When initially clean rutile TiO2(110) with 2.6 O atoms per nm² each replaced by 2 F atoms (lateral cell area of 1.15 nm²) is calculated with r2SCAN+rVV10 (remark: sensitive to the slab's thickness), the vacuum level offset between the modified and unmodified surfaces (modified minus unmodified), referenced to the bulk-like region of the slab is 0.89 eV. When a vanadium substitutional on Ga in indium gallium zinc oxide [R3m, rhombohedral] (orientationally averaged, ordered configuration, 1×10²⁰ cm⁻³ defects in the +2 charge state, without scattering by free carriers) is calculated with HSE06 (partly with r2SCAN force constants) + T-matrix and Boltzmann transport (remark: the same calculation in r2SCAN missed its lab check on dopants that give free carriers; the defect's scattering is probably a little low; the real, disordered material conducts heat much less well; probably a little high, from the phonon mesh), the suppression of the phonon thermal conductivity at 300 K is 11 % and the increase in thermal resistivity at 300 K is 4.7 m K/kW. We ran HSE06 on r2SCAN geometries on an In atom (bonded to 5 O; 2.65 Å from the defect) at interstitial H (charge +1; as a hydroxyl; nearest metals Zn at 2.3 Å, In at 2.6 Å, In at 2.8 Å, Ga at 2.8 Å and Zn at 3.3 Å) in amorphous In-Ga-Zn oxide (In:Ga:Zn = 1:1:2) (remark: such values missed their lab check, which had only other elements; a learned potential made the glass) and found that its ¹¹⁵In C_Q is 241 MHz. When C15 ScAl2 [Fd-3m, cubic] is calculated with r²SCAN (remark: not checked against measurements), the G/A (ballistic) across (001) is 0.529 ×10¹⁵ S/m², the G/A (ballistic) across (110) is 0.544 ×10¹⁵ S/m², the G/A (ballistic) across (111) is 0.544 ×10¹⁵ S/m² and the average Sharvin conductance per unit area over all plane orientations is 0.543 ×10¹⁵ S/m². We ran r2SCAN ΔSCF on r2SCAN+rVV10 geometries on a surface Si atom (bonded to 3 Si, and to Ga of the adsorbate; 0.2 Å below the adsorbate-free surface's top heavy atom) beside reacted GaMe3 (split into C2H6Ga (on Si) and CH3 (on Si)) on clean (100) surface of silicon with p(2×2) ordering of buckled dimers (adsorbate coverage of 0.85 per nm²) (remark: its lab check passed, but had no case like this; other products may be lower) and found that its Si 2p3/2 BE (vs. E_vac of the adsorbate-free surface, one-point calibration to experiment) is 104.17 eV, its silicon 2p3/2 core-electron binding energy shift (ΔCEBE) from the same level in the substrate is -0.08 eV, its initial-state contribution to the Si 2p3/2 core-level shift relative to the substrate peak is -0.12 eV and its final-state contribution to the Si 2p3/2 core-level shift relative to the substrate peak is 0.04 eV. When the reaction Co(CH2CHCH2)* → Co* + CH2CHCH2* on Si-terminated CoSi2(111) is calculated with harmonic transition-state theory on r2SCAN+rVV10//rev-vdW-DF2 (remark: the same calculation in rev-vdW-DF2 missed its lab check on barriers), the log10 of the forward rate constant in s⁻¹ at 200 °C is 4.8, the log10 of the forward rate constant in s⁻¹ at 300 °C is 6.2, the log10 of the forward rate constant in s⁻¹ at 400 °C is 7.2 and the lg(k_rev/s⁻¹) at 300 °C, site-normalised, unit coverages is 8.3. When initially clean Al(111) after adsorption of 1.2 O atoms per nm² (lateral cell area of 0.83 nm²) is calculated with r2SCAN+rVV10, the number of broken back bonds per cell is 0.0. We ran rev-vdW-DF2//r2SCAN+rVV10 on the reaction Hf(NMe2)4 → C8H23HfN4* + H* (by C-H scission; Hf(NMe2)4 = tetrakis(dimethylamido)hafnium) at a full inhibitor layer of chlorotrimethylsilane (bound by SiMe3Cl → SiC3H8Cl* + ½ H2; 1.9 per nm²) on clean ruthenium (0001) surface (lateral cell area: 1.57 nm²) (remark: not checked against measurements; an unconfirmed saddle; other bonds change too; the inhibitors move aside, over an unknown barrier) and found that its E_TS relative to the separated reactants is -1.37 eV and its E_TS(inhibited) − E_TS(uninhibited), each at its best site is 1.46 eV. We ran r2SCAN+rVV10 on the reaction O-H* + MoO2Cl2 → O-MoO2Cl* + HCl at a full inhibitor layer of hexafluoroacetylacetone (enol) (bound by Hhfac + OH* → C5HO2F6* + H2O; 2.7 per nm²) on OH-terminated amorphous Al2O3 (7.2 OH nm⁻²) (lateral cell area: 1.11 nm²) (remark: one patch of a glass that a learned potential made; the slab has a lower form) and found that its d_TS(H–Cl), reacting atoms is 1.41 Å, its d_TS(Mo–O), reacting atoms is 1.94 Å, its d_TS(O–H), reacting atoms is 1.45 Å and its d_TS(Mo–Cl), reacting atoms is 2.70 Å. When the gas-phase dissociative electron attachment e⁻ + MgCl(OH) → Mg(OH) + Cl⁻ is calculated with r2SCAN-D4//ωB97X-D3(BJ) (remark: not checked against measurements), the thermodynamic energy threshold E_thr at 0 K is 1.16 eV. When H loss from cyclo[C(CH2CH3)CH2CH2CH2CHCH]* to the surface, giving cyclo[C(CH2CH3)CH2CH2CHCHCH]* + H*, on Mo(110) is calculated with optB88-vdW//rev-vdW-DF2 (remark: not checked against measurements), the reaction energy at infinite separation of the adsorbed species is -0.62 eV. When the Ru_i defect in monoclinic hafnia [P21/c, monoclinic] (overall spin moment 0 μB when the defect charge is 0, 1 μB when it is -1, metastable arrangement when it is 0) is calculated with HSE (remark: a lower electronic state was found; one charge is never the lowest (negative U); such values missed their lab check), the Franck–Condon relaxation energy in charge state 0 after a vertical transition from charge state -1 is 1.58 eV, the Huang–Rhys factor in charge state 0, starting from the geometry of charge state -1 is 43, the effective vibrational quantum ħΩ at charge 0 along the generalized coordinate Q between charge states 0 and -1 is 32 meV, the Franck–Condon relaxation energy in charge state -1 after a vertical transition from charge state 0 is 1.54 eV, the Huang–Rhys factor in charge state -1, starting from the geometry of charge state 0 is 55 and the effective vibrational quantum ħΩ at charge -1 along the generalized coordinate Q between charge states 0 and -1 is 24 meV. When RhHfGe [P-62m, hexagonal] (structure optimized with r2SCAN) is calculated with r²SCAN, the G/A (ballistic) across (0001) is 0.455 ×10¹⁵ S/m², the G/A (ballistic) across (10-10) is 0.314 ×10¹⁵ S/m², the G/A (ballistic) across (11-20) is 0.320 ×10¹⁵ S/m² and the G/A (ballistic) across (10-11) is 0.450 ×10¹⁵ S/m². We ran harmonic transition-state theory on rev-vdW-DF2 on the dissociation of adsorbed TaNF2 into adsorbed TaF2 and adsorbed N on the N-terminated (10-11) surface of ε-TaN (remark: this method missed its lab check on barriers; the saddle has no imaginary mode on a rigid slab) and found that its log10 of the forward rate constant in s⁻¹ at 200 °C is -2.2, its log10 of the forward rate constant in s⁻¹ at 300 °C is 0.5, its log10 of the forward rate constant in s⁻¹ at 400 °C is 2.4 and its lg(k_rev/s⁻¹) at 300 °C, site-normalised, unit coverages is 8.9. We ran optB88-vdW//r2SCAN+rVV10 on the reaction W(CO)6 → W(CO)5* + CO at a full inhibitor layer of (dimethylamino)trimethylsilane (bound by SiMe3(NMe2) + H* → SiC3H9* + C2H7N; 2.8 per nm²), less one molecule per cell, on OH-terminated amorphous SiO2 (4.1 OH nm⁻²) (lateral cell area: 1.45 nm²) (remark: not checked against measurements; one patch of a glass that a learned potential made; the slab has a lower form) and found that its E_TS relative to the separated reactants is 0.81 eV, its reaction barrier from the adsorbed state is 1.61 eV, its E_TS(inhibited) − E_TS(uninhibited), each at its best site is 0.48 eV, its adsorbed-product state energy with respect to the isolated reactants is 0.46 eV and its energy of the separated products relative to the separated reactants is 0.69 eV. When CH3CHCH2N(CH3)CH3 adsorbed on θ-CuAl2(001) with Al termination is calculated with rev-vdW-DF2, the shortest C–Al bond length between adsorbate and surface is 2.05 Å, the shortest N–Al bond length between adsorbate and surface is 2.15 Å, the longest carbon-carbon bond length in the adsorbate is 1.53 Å and the maximum C–N bond distance in the adsorbate is 1.50 Å.